First-principles data

1. the reaction MoO(NH)Cl4* → MoOCl4* + NH* on Mo/N-terminated β-Mo2N(001): harmonic transition-state theory on RPBE//rev-vdW-DF2 log10 kf(200 °C) in s⁻¹ 6.5, log10 kf(300 °C) in s⁻¹ 7.5, log10 kf(400 °C) in s⁻¹ 8.3, log₁₀(k_−1/s⁻¹), reverse step, per site with θ = 1 for each reacting adsorbate, T = 300 °C -15.3
2. splitting of adsorbed Ta(CH3)2(NH3)Cl2 into adsorbed Ta(CH3)2(NH2)Cl2 and one hydrogen adatom on the nitrogen-terminated (10-11) plane of epsilon-phase TaN: harmonic transition-state theory on rev-vdW-DF2 (remark: this method missed its lab check on barriers; further bonds break past the saddle) log10 kf(200 °C) in s⁻¹ 4.3, log10 kf(300 °C) in s⁻¹ 5.8, log10 kf(400 °C) in s⁻¹ 6.8, log₁₀(k_−1/s⁻¹), reverse step, per site with θ = 1 for each reacting adsorbate, T = 300 °C -3.8
3. CHCHCHCC* → CHCHCH* + C2* on Si-terminated PtSi(011) (lattice parameters b < a < c): harmonic transition-state theory on rev-vdW-DF2 (remark: this method missed its lab check on barriers; the surface itself rearranges) log10 kf(200 °C) in s⁻¹ -7.7, log10 kf(300 °C) in s⁻¹ -3.9, log10 kf(400 °C) in s⁻¹ -1.3
4. SiCl2CH3* → CH3* + SiCl2* on Si-terminated CoSi2(111): harmonic transition-state theory on r²SCAN+rVV10//rev-vdW-DF2 (remark: the same calculation in rev-vdW-DF2 missed its lab check on barriers) log10 kf(200 °C) in s⁻¹ 4.0, log10 kf(300 °C) in s⁻¹ 5.4, log10 kf(400 °C) in s⁻¹ 6.5, log₁₀(k_−1/s⁻¹), reverse step, per site with θ = 1 for each reacting adsorbate, T = 300 °C 5.1
5. *N(CH3)2 → *CH3NCH2 + *H on Mo3Si(110) (Si-terminated): harmonic transition-state theory on rev-vdW-DF2 (remark: this method missed its lab check on barriers) log10 kf(200 °C) in s⁻¹ 4.1, log10 kf(300 °C) in s⁻¹ 5.6, log10 kf(400 °C) in s⁻¹ 6.6, log₁₀(k_−1/s⁻¹), reverse step, per site with θ = 1 for each reacting adsorbate, T = 300 °C 8.4
6. the reaction NH2N* → NHN* + H* on Ru(0001): harmonic transition-state theory on rev-vdW-DF2 (remark: this method missed its lab check on barriers) log10 kf(200 °C) in s⁻¹ 4.0, log10 kf(300 °C) in s⁻¹ 5.7, log10 kf(400 °C) in s⁻¹ 6.9, log₁₀(k_−1/s⁻¹), reverse step, per site with θ = 1 for each reacting adsorbate, T = 300 °C 4.2
7. elementary step cyclo[C(O)CCHCHCHCHCHCH]* + O* -> cyclo[C(O)CCCHCHCHCHCH]* + OH* on the Cu(111) surface: harmonic transition-state theory on RPBE//rev-vdW-DF2 log10 of the forward rate coefficient in s⁻¹ per surface site at 200 °C, for unit coverages of the reactants 3.4, log10 of the forward rate coefficient in s⁻¹ per surface site at 300 °C, for unit coverages of the reactants 5.3, log10 of the forward rate coefficient in s⁻¹ per surface site at 400 °C, for unit coverages of the reactants 6.6, log₁₀(k_−1/s⁻¹), reverse step, per site with θ = 1 for each reacting adsorbate, T = 300 °C 3.9
8. dissociation of adsorbed H2 into 2 adsorbed H atoms on Rh(211): harmonic transition-state theory on RPBE//rev-vdW-DF2 (remark: it probably has a faster way to split) log10 kf(200 °C) in s⁻¹ 13.0, log10 kf(300 °C) in s⁻¹ 13.1, log10 kf(400 °C) in s⁻¹ 13.1, log₁₀(k_−1/s⁻¹), reverse step, per site with θ = 1 for each reacting adsorbate, T = 300 °C 9.3, log10 of the reactive sticking probability at 300 °C 0.0
9. reaction Ti(N(CH3)2)2(NH)* → Ti(HN(CH3)2)(N(CH3)2)N* on N/Ti-terminated TiN(100): harmonic transition-state theory on rev-vdW-DF2 (remark: this method missed its lab check on barriers) log10 kf(200 °C) in s⁻¹ -5.2, log10 kf(300 °C) in s⁻¹ -1.9, log10 kf(400 °C) in s⁻¹ 0.3, decadic logarithm of the backward rate coefficient in s⁻¹ at 300 °C 7.2
10. the reaction HCOOH* → CHOH* + O* on Mo(110) precovered with 1.7 PhEt per nm², 1.75 nm² cell, PhEt: ethylbenzene: harmonic transition-state theory on r²SCAN+rVV10//rev-vdW-DF2 (remark: the same calculation in rev-vdW-DF2 missed its lab check on clean surfaces' barriers; the search may have missed a lower arrangement of the layer) log10 kf(200 °C) in s⁻¹ 7.6, log10 kf(300 °C) in s⁻¹ 8.6, log10 kf(400 °C) in s⁻¹ 9.3, log₁₀(k_−1/s⁻¹), reverse step, per site with θ = 1 for each reacting adsorbate, T = 300 °C -2.6
11. splitting of cyclo[CH(SiI)CHCHCHCH]* into cyclopentadienyl* and SiI* on CsCl-type RuSi(110) with mixed Ru/Si termination: harmonic transition-state theory on rev-vdW-DF2 (remark: this method missed its lab check on barriers) log10 kf(200 °C) in s⁻¹ 5.3, log10 kf(300 °C) in s⁻¹ 6.6, log10 kf(400 °C) in s⁻¹ 7.6, log₁₀(k_−1/s⁻¹), reverse step, per site with θ = 1 for each reacting adsorbate, T = 300 °C 10.3
12. NiO–acac bond cleavage in NiO(acac)*, leaving NiO* and acac*, on Ni(111), acac: acetylacetonate: harmonic transition-state theory on rev-vdW-DF2 (remark: this method missed its lab check on barriers; the saddle has no imaginary mode on a rigid slab; DFT didn't follow the whole path) log10 kf(200 °C) in s⁻¹ 4.0, log10 kf(300 °C) in s⁻¹ 5.4, log10 kf(400 °C) in s⁻¹ 6.4, log₁₀(k_−1/s⁻¹), reverse step, per site with θ = 1 for each reacting adsorbate, T = 300 °C 11.1
13. *SiHBr3 → *SiBr3 + *H on NbSi2(10-12) (Si-terminated): harmonic transition-state theory on optB88-vdW//rev-vdW-DF2 (remark: the same calculation in rev-vdW-DF2 missed its lab check on barriers; no saddle was found on the path) log10 kf(200 °C) in s⁻¹ 12.8, log10 kf(300 °C) in s⁻¹ 12.9, log10 kf(400 °C) in s⁻¹ 13.0, log₁₀(k_−1/s⁻¹), reverse step, per site with θ = 1 for each reacting adsorbate, T = 300 °C 3.9, log10 of the reactive sticking probability at 300 °C -0.1
14. dissociation of adsorbed Hf(NH2)Cl4 into adsorbed Hf(NH)Cl4 and H on the Hf/N-terminated HfN(100) surface: harmonic transition-state theory on optB88-vdW//rev-vdW-DF2 (remark: the same calculation in rev-vdW-DF2 missed its lab check on barriers; the program warned about an electronic state) log10 kf(200 °C) in s⁻¹ -0.9, log10 kf(300 °C) in s⁻¹ 1.5, log10 kf(400 °C) in s⁻¹ 3.1, log₁₀(k_−1/s⁻¹), reverse step, per site with θ = 1 for each reacting adsorbate, T = 300 °C -3.2
15. the reaction CCCCC* → CCC* + C2* on Si-terminated tetragonal MoSi2(112): harmonic transition-state theory on r²SCAN+rVV10//rev-vdW-DF2 (remark: the same calculation in rev-vdW-DF2 missed its lab check on barriers; the surface itself rearranges) log10 kf(200 °C) in s⁻¹ -9.1, log10 kf(300 °C) in s⁻¹ -5.1, log10 kf(400 °C) in s⁻¹ -2.3, log₁₀(k_−1/s⁻¹), reverse step, per site with θ = 1 for each reacting adsorbate, T = 300 °C -0.5
16. *AlH3Br → *AlH2Br + *H over W(110): harmonic transition-state theory on rev-vdW-DF2 (remark: this method missed its lab check on barriers) log10 kf(200 °C) in s⁻¹ 12.9, log10 kf(300 °C) in s⁻¹ 12.9, log10 kf(400 °C) in s⁻¹ 12.9, log₁₀(k_−1/s⁻¹), reverse step, per site with θ = 1 for each reacting adsorbate, T = 300 °C 10.6